Simulation summary

- non-crystalline Al2O3 layer over a non-crystalline InGaZnO4 underlayer, Ga atom (bonded to 3 O at 1.78 to 1.89 Å and 1 N at 1.96 Å; bonded to the added N; 4.2 Å into the amorphous InGaZnO4 from the interface) at an O vacancy with added N (charge +4; spin moment 1 μB; 3.4 Å into the amorphous InGaZnO4 from the interface) in a stack: PBEsol ΔSCF on HSE06 geometries (remark: atoms' shifts narrowly missed their lab check; one small model of the interface; includes a wider rearrangement of the stack; an unsure alignment; atoms move off their sites; the defect has rebonded away from its first site) initial-state part of the defect-induced Ga 2p BE shift (same atom, with vs. without the defect) 0.69 eV, final-state (screening) contribution to the Ga 2p binding energy shift relative to the same atom in the defect-free structure -0.14 eV